DFT results

Formula  Space group  System  Theory  Remark  Electron affinity (EA) [eV]
In2Se5(001) surface  Cc  Se termination above Se and In, from the bulk band edges  HSE06  -  3.93
In2VTe4  P-3m1  (0001) surface, ending in Te over In, from the bulk band edges  r2SCAN+rVV10  -  3.97
Ga2MnMgO6(11-20) surface  R3  O termination above O, O and MgMnGa2, from the bulk band edges  HSE06  -  4.54
Bi2GeO5  Cmc21  (110) surface, ending in O over Bi and Ge, from the bulk band edges  r²SCAN  -  2.90
BeGeSb2(001) surface  I-42d  half a plane of Sb termination above BeGe, from the bulk band edges  r2SCAN+rVV10  -  4.36
iron dititanate(001) surface  Cmcm  O termination above Ti, from the bulk band edges  HSE06  -  3.55
C8H4N4O2Pb(111) surface  C2221  H termination above N, from the bulk band edges  r2SCAN+rVV10  -  3.04
CaSn4Te5  I4/mmm  (112) surface, ending in half a plane of CaTe over SnTe, from the bulk band edges  HSE06  -  3.45
Sr2DyRuO6  P21/c  (010) surface, ending in O over O and Sr, from the bulk band edges  r²SCAN  4f levels left out  4.46
O-form diphosphorus pentoxide(010) surface  -  half a plane of O termination above O and P, from the bulk band edges  HSE06  -  3.65
SnAg3P7(100) surface  P21/m  Ag2Sn termination above 3 P, from the bulk band edges  HSE06  -  4.06
strontium fluoroberyllate(010) surface  P21/c  SrF termination above F, from the bulk band edges  HSE06  -  -1.00
Ba5Si2N6(010) surface  P212121  Ba termination above Ba, N and N, from the bulk band edges  r²SCAN  The ionisation energy lies outside the usual range, so it may be wrong  -0.35
Ba4Ga2O7  P21/c  (010) surface, ending in Ba over Ba2O, from the bulk band edges  r²SCAN  -  -0.23
beta-tellurium dioxide(100) surface  -  half a plane of Te termination above half a plane of O, half a plane of O, half a plane of O, half a plane of O, half a plane of Te and Te, from the bulk band edges  HSE06  -  2.59
Mg2TiO4  P4122  (001) surface, ending in half a plane of Mg over O, from the bulk band edges  r²SCAN  -  2.53
Zn2Ge3O8  P4332  (210) surface, ending in O over half a plane of Zn and Ge2O3, from the bulk band edges  r²SCAN  -  4.37
CrCaF5(11-2) surface  C2/c  F termination above F, F and Ca2Cr2F4, from the bulk band edges  r2SCAN+U  -  3.99
TmRbS2(10-11) surface  R-3m  half a plane of Rb termination above S, from the bulk band edges  r2SCAN+rVV10  4f levels left out  1.80
VMgY2O6(111) surface  P21/c  3 O termination above O, from the bulk band edges  HSE06  -  3.45
Sr3Se2S(10-11) surface  P-3m1  half a plane of Sr termination above Se, Sr and S, from the bulk band edges  HSE06  -  1.56
Zn7MgSe8(110) surface  F-43m  Zn4Se4 termination above MgZn3Se4, from the bulk band edges  r²SCAN  -  4.15
Sr2CuO5C(001) surface  I4/m  half a plane of O termination above half a plane of O4C4, half a plane of O and Sr, from the bulk band edges  HSE06  -  4.20
BiLa3O7(110) surface  Cmcm  half a plane of O termination above 3 O, from the bulk band edges  r²SCAN  -  3.99